First-principles data

formula, symmetry, system, measured, method, remark, result
W4S3Se5, P3m1, P3m1 order with 25% unlike pairs, -, PET-OMAD-S+D3(BJ) (machine-learned potential), -, volume 18 Å^3/atom
LuNi2P2C, I4/mmm, -, -, optB88-vdW, -, volume 13 Å^3/atom
2H-SiC, P63mc, +1.5% biaxial strain in the (10-10) plane, -, GFN1-xTB (tight binding), -, strain energy Es 7.125 meV per atom; half-trace of the in-plane stress tensor (compression negative) 6.620 GPa
Fe₄CoPt₂Ni, No. 160, -, -, MACE-MPA-0 (machine-learned potential), -, heat of formation 0.0 eV per atom
Mg2ScNbO6, Pmm2, -, -, r2SCAN, doubtful: it includes the strain energy of another functional's geometry, heat of formation -2.8 eV per atom
Ca₃NiRhO₆, No. 167, -, -, PBE+U, -, total magnetic moment per atom 0.1 μB per atom
AlB5N3P3, Amm2, -, -, PBEsol+D3, doubtful: it includes the strain energy of another functional's geometry, heat of formation -0.1 eV per atom
ordered Cd₀.₂₅Hg₀.₂₅Zn₀.₅S, No. 156, +2% biaxial strain in the (0001) plane, -, PBEsol, -, volume 23 Å^3/atom
InGa₂Al₃P₆, No. 157, -, -, MACE-MPA-0 (machine-learned potential), -, bulk modulus B0 86 GPa
ordered InP₀.₅As₀.₅, No. 216, -, -, MACE-MPA-0 (machine-learned potential), without LO-TO splitting, top zone-centre optical mode 308 cm-1
Ti₄CoAlN₂, No. 187, -1.5% uniaxial strain along [0001], -, PBEsol, -, density of states within about 0.2 eV of the Fermi energy 0.704 states/eV per atom; strain energy Es 2.536 meV per atom; tension-positive uniaxial stress -4.330 GPa
cubic PbTiO₃, -, -, PbTiO3 (P4mm): bulk modulus 81.56 GPa, LDA, -, bulk modulus B0 206 GPa